Computed values

DFT-r2SCAN gives ZrF4 (zirconium tetrafluoride) in P21/c, #14 (for T = 300 K) a frequency below which heat is carried in 100 nm grains (50%) of 75 cm-1 and a frequency below which heat is carried in 100 nm grains (90%) of 210 cm-1.
r2SCAN+rVV10 predicts that AsAuBa2 in Fm-3m, #225 (for T = 300 K) has a frequency below which heat is carried in 100 nm grains (50%) of 61 cm-1 and a frequency below which heat is carried in 100 nm grains (90%) of 103 cm-1.
r2SCAN+U predicts that Mn2CrTaO6 in R3 (at 600 K) has a frequency below which heat is carried in 100 nm grains (50%) of 69 cm-1 and a frequency below which heat is carried in 100 nm grains (90%) of 239 cm-1.
r2SCAN+rVV10 predicts that S2Se2SiSr2 in P21/m, #11 (for T = 300 K) has a frequency below which heat is carried in 100 nm grains (50%) of 42 cm-1 and a frequency below which heat is carried in 100 nm grains (90%) of 181 cm-1.
r2SCAN+U predicts that MnO3Sc in P21/c, #14 (for T = 300 K) has a frequency below which heat is carried in 100 nm grains (50%) of 136 cm-1 and a frequency below which heat is carried in 100 nm grains (90%) of 419 cm-1.
r2SCAN+rVV10 predicts that ThSe3 (thorium triselenide) in P21/m, #11 (for T = 300 K) has a frequency below which heat is carried in 100 nm grains (50%) of 42 cm-1 and a frequency below which heat is carried in 100 nm grains (90%) of 126 cm-1.
r2SCAN+rVV10 predicts that P2Se in P21/m (at 300 K) has a frequency below which heat is carried in 100 nm grains (50%) of 96 cm-1 and a frequency below which heat is carried in 100 nm grains (90%) of 216 cm-1.
DFT-r2SCAN gives BaCuO3Sr in C2/m, #12 (for T = 300 K) a frequency below which heat is carried in 100 nm grains (50%) of 76 cm-1 and a frequency below which heat is carried in 100 nm grains (90%) of 266 cm-1.
r2SCAN+rVV10 predicts that ordered CaSe0.75S0.25 in P4/mmm, #123 (for T = 300 K) has a frequency below which heat is carried in 100 nm grains (50%) of 99 cm-1 and a frequency below which heat is carried in 100 nm grains (90%) of 156 cm-1.
r2SCAN+U gives Co3V2O8 (cobalt orthovanadate) in Cmc21, #36 (for T = 600 K) a frequency below which heat is carried in 100 nm grains (50%) of 75 cm-1 and a frequency below which heat is carried in 100 nm grains (90%) of 187 cm-1.
DFT-r2SCAN gives ScOF (scandium oxyfluoride) in P21/c, #14 (for T = 600 K) a frequency below which heat is carried in 100 nm grains (50%) of 119 cm-1 and a frequency below which heat is carried in 100 nm grains (90%) of 421 cm-1.
DFT-r2SCAN predicts that LaGeBO5 in P31 (at 300 K) has a frequency below which heat is carried in 100 nm grains (50%) of 67 cm-1 and a frequency below which heat is carried in 100 nm grains (90%) of 472 cm-1.
r2SCAN+U predicts that Ba2CoMoO6 in Fm-3m (at 600 K) has a frequency below which heat is carried in 100 nm grains (50%) of 83 cm-1 and a frequency below which heat is carried in 100 nm grains (90%) of 362 cm-1.
DFT-r2SCAN gives TbB3O6 (terbium metaborate) in Pbcn, #60 (for T = 600 K) a frequency below which heat is carried in 100 nm grains (50%) of 112 cm-1 and a frequency below which heat is carried in 100 nm grains (90%) of 854 cm-1.
r2SCAN+U gives CrP3O9 in P21/c (at 300 K) a frequency below which heat is carried in 100 nm grains (50%) of 89 cm-1 and a frequency below which heat is carried in 100 nm grains (90%) of 326 cm-1.
DFT-r2SCAN predicts that durangite (AlAsFNaO4) (for T = 600 K) has a frequency below which heat is carried in 100 nm grains (50%) of 96 cm-1 and a frequency below which heat is carried in 100 nm grains (90%) of 431 cm-1.
DFT-r2SCAN predicts that CuO6PtSr3 in C2/c, #15 (for T = 300 K) has a frequency below which heat is carried in 100 nm grains (50%) of 72 cm-1 and a frequency below which heat is carried in 100 nm grains (90%) of 185 cm-1.
DFT-r2SCAN predicts that O4SbSc in Cmmm, #65 (for T = 600 K) has a frequency below which heat is carried in 100 nm grains (50%) of 141 cm-1 and a frequency below which heat is carried in 100 nm grains (90%) of 364 cm-1.
DFT-r2SCAN predicts that IrP2O7 in P-1 (at 600 K) has a frequency below which heat is carried in 100 nm grains (50%) of 69 cm-1 and a frequency below which heat is carried in 100 nm grains (90%) of 215 cm-1.
DFT-r2SCAN predicts that AlCmO3 in R-3c, #167 (for T = 300 K) has a frequency below which heat is carried in 100 nm grains (50%) of 213 cm-1 and a frequency below which heat is carried in 100 nm grains (90%) of 494 cm-1.
r2SCAN+U predicts that Mn2O7Y2 in Fd-3m, #227 (for T = 300 K) has a frequency below which heat is carried in 100 nm grains (50%) of 104 cm-1 and a frequency below which heat is carried in 100 nm grains (90%) of 334 cm-1.
DFT-r2SCAN gives Ge2P2S6 in P21/c, #14 (for T = 300 K) a frequency below which heat is carried in 100 nm grains (50%) of 38 cm-1 and a frequency below which heat is carried in 100 nm grains (90%) of 119 cm-1.
DFT-r2SCAN predicts that AsBaFMn in P4/nmm, #129 (for T = 300 K) has a frequency below which heat is carried in 100 nm grains (50%) of 67 cm-1 and a frequency below which heat is carried in 100 nm grains (90%) of 171 cm-1.
r2SCAN+rVV10 gives ordered Sc2Te2.5Se0.5 in C2/m, #12 (for T = 600 K) a frequency below which heat is carried in 100 nm grains (50%) of 48 cm-1 and a frequency below which heat is carried in 100 nm grains (90%) of 119 cm-1.